We ran TASK on VNiSi [Pnma] (+2.25% shear strain between [001] and [100]) and found that its N(E) within ~0.4 eV of EF is 0.697 states/eV per atom. When monoclinic ZrW2MoSe3S5 [Pm] (+0.5% [100] uniaxial strain) is calculated with GAM, the N(E) within ~0.4 eV of EF is 0.297 states/eV per atom. When orthorhombic WMoC [Pca21] (+1.6% [001] uniaxial strain) is calculated with PBEsol, the N(E) within ~0.4 eV of EF is 0.516 states/eV per atom, the energy relative to the unstrained structure is 3.700 meV atom⁻¹ and the axial stress under uniaxial loading (tensile positive) is 6.412 GPa. When tetragonal CrIr2Ni9 [P4/mmm] is calculated with WC, the N(E) within ~0.4 eV of EF is 1.692 states/eV per atom, the degree of spin polarisation around EF is 12.95 % and the maximum local spin moment is 2.188 μ_B. We ran PBEsol on NbRu3O8 [C2/m] and found that its N(E) within ~0.4 eV of EF is 0.710 states/eV per atom. When tetragonal Pt2Ni9Ge [I4/mmm] (56% unlike-species pairs, I4/mmm ordering) is calculated with PBEsol, the N(E) within ~0.4 eV of EF is 1.401 states/eV per atom, the degree of spin polarisation around EF is -32.48 %, the maximum local spin moment is 0.528 μ_B and the relative energy E_rel (reference: P4/mmm ordering) is -0.128 meV atom⁻¹. When IrMn [P4/mmm] (+1.5% biaxial strain in the (001) plane, other dimensions held) is calculated with HISS, the N(E) within ~0.4 eV of EF is 0.566 states/eV per atom, the degree of spin polarisation around EF is -27.50 % and the maximum local spin moment is 4.144 μ_B. When trigonal Ba3ScBi2O9 [P-3m1] is calculated with AM05, the N(E) within ~0.4 eV of EF is 0.107 states/eV per atom.